r2SCAN+rVV10 run on cadmoselite (CdSe), Fe interstitial (Fe_{i}) finished: Bader charge of the Fe atom in charge state +2 = 0.87 e, Bader charge of the Fe atom in charge state +1 = 0.59 e
r2SCAN run on zinc-blende ZnS, Fe-for-Zn substitution (Fe_{Zn}) finished: Bader charge of the Fe atom in charge state +1 = 1.29 e, Bader charge of the Fe atom in charge state 0 = 1.09 e, Bader charge of the Fe atom in charge state -1 = 0.74 e